Calculated properties

r2SCAN gives PtAl4Ge in P4/mmm an optical dielectric constant (real part, 633 nm) of 15 and an imaginary part of the relative permittivity at 633 nm of 9.2. r2SCAN predicts that Sc2Pt3Ge2 in Pbam, no. 55 has an optical dielectric constant (real part, 633 nm) of 12 and an imaginary part of the relative permittivity at 633 nm of 28. r2SCAN gives LaRhIrSi2 in I-4m2 an optical dielectric constant (real part, 633 nm) of 3.7 and an imaginary part of the relative permittivity at 633 nm of 16. r2SCAN gives MgNi3Al2 in P4/mmm an optical dielectric constant (real part, 633 nm) of -2.8 and an imaginary part of the relative permittivity at 633 nm of 9.3.